Calculated properties

At the HSE06-D3(BJ)//r²SCAN+rVV10 level, the etch step (*O)3Si(OH) + HCl(g) → (*O)3SiCl + H2O(g) (HCl replacing OH) on a-SiO$_{2}$ (1.4 free OH nm⁻²) (Si center with Si-O distances of 1.62, 1.64, 1.64 and 1.66 Å before reaction, 1.62 Å bond cleaved, 1.45 nm² simulation cell) (remark: not checked against measurements; one patch of a glass that a learned potential made; one site of one small amorphous model; the surface is metastable, as it has a lower form) shows an E$_{ads}$ = E(surface + reactant) − E(surface) − E(reactant) of -0.49 eV.